Sc4AlN5 [C2/m], +3% biaxial strain in the (010) plane by PBE (remark: doubtful: the gap is so narrow that the bands may be inverted) => hole effective mass (harmonic mean over directions) 0.434 m₀
cubic Co<sub>4</sub>MoNb [F-43m, cubic], -3.6% (001) biaxial strain by PW91 => average DOS within approximately ±0.2 eV of the Fermi level 1.656 states/eV per atom
cubic AlLi<sub>2</sub>Pd [F-43m, cubic] by vdW-DF2 => minimum optical phonon frequency ω<sub>min</sub> at the Γ point (imaginary modes negative) 154.8 cm⁻¹
cubic CaGeMg [F-43m, cubic] by LDA (remark: doubtful) => hole effective mass (harmonic mean over directions) 1.169 m₀